compound & symmetry & case & functional & remark & result & measured \\
\hline
L12 Ni3Fe & Pm-3m & +2% biaxial strain in the (001) plane & LAK & - & DOS near E$_F$ (about ±0.2 eV) 0.504 states/eV per atom; Fermi-surface average of v$_F$ 4.129 10⁵ m/s; spin polarization ratio near the Fermi energy -48.90 %; max. atomic spin moment m$_s$ 3.304 Bohr magnetons & unstrained Fe0.25Ni0.75 (Pm-3m): ordered moment = 3.1 μB (single crystal, for Fe, 300 K, atomically ordered, neutron scattering) \\
NbMo$_2$S$_3$Se$_3$ & P3m1 & +1.5% (0001) biaxial strain & PBE+rVV10L & - & DOS near E$_F$ (about ±0.2 eV) 0.296 states/eV per atom & - \\
VMoN$_2$ & P-6m2 & -0.5% (0001) biaxial strain & r2SCAN meta-GGA & - & DOS near E$_F$ (about ±0.2 eV) 0.522 states/eV per atom; E(ε) − E(0) 1.083 meV atom⁻¹; average in-plane normal stress (+ tensile, − compressive) -3.491 GPa & - \\
TiS2 & P-3m1 & - & DFT (PBEsol) & - & DOS near E$_F$ (about ±0.2 eV) 0.192 states/eV per atom; Fermi-surface average of v$_F$ 3.486 10⁵ m/s & - \\
Sn$_2$Pb$_3$CGe$_4$ & Imm2 & - & DFT (PBEsol) & - & DOS near E$_F$ (about ±0.2 eV) 0.182 states/eV per atom & - \\
LaNi2Si2 & I4/mmm & - & DFT (PBE) & - & DOS near E$_F$ (about ±0.2 eV) 0.761 states/eV per atom; Drude plasma energy ħω_p averaged over directions 4.519 eV; ab-plane unscreened plasma frequency 4.132 eV; Drude plasma energy ħω_p along the c axis 5.207 eV; bulk resistivity × MFP, directional mean 11.50 10⁻¹⁶ Ω m²; in-plane ρ$_0$ × λ (⊥ c) 12.68 10⁻¹⁶ Ω m² & - \\
NaLiSc$_2$Te$_4$ & P4/mmm & - & DFT (PBEsol) & doubtful & DOS near E$_F$ (about ±0.2 eV) 0.164 states/eV per atom & - \\
VMnB$_8$ & P2/m & - & DFT (PBE) & doubtful & DOS near E$_F$ (about ±0.2 eV) 0.158 states/eV per atom & - \\
Ru$_2$CoSn & Fm-3m & - & DFT (PBE) & doubtful: the run may have ended in a false, metastable or unconverged electronic or spin state & DOS near E$_F$ (about ±0.2 eV) 1.413 states/eV per atom; Fermi-surface average of v$_F$ 1.894 10⁵ m/s; max. atomic spin moment m$_s$ 0.001 Bohr magnetons & - \\
Al1 O6 Sc2 Ti1 & Fm-3m, No. 225 & - & DFT (PBEsol) & doubtful & DOS near E$_F$ (about ±0.2 eV) 0.428 states/eV per atom & - \\
MgCuSSe & Pmm2 & - & DFT (PBEsol) & - & DOS near E$_F$ (about ±0.2 eV) 0.688 states/eV per atom; Fermi-surface average of v$_F$ 2.946 10⁵ m/s & - \\
RuCu$_2$Al & Fm-3m & - & DFT (PBEsol) & - & DOS near E$_F$ (about ±0.2 eV) 0.595 states/eV per atom; Fermi-surface average of v$_F$ 3.801 10⁵ m/s; single-crystal elastic constant C11 180.7 GPa; single-crystal elastic constant C12 194.1 GPa; single-crystal elastic constant C44 110.0 GPa; Drude plasma energy ħω_p averaged over directions 4.819 eV & - \\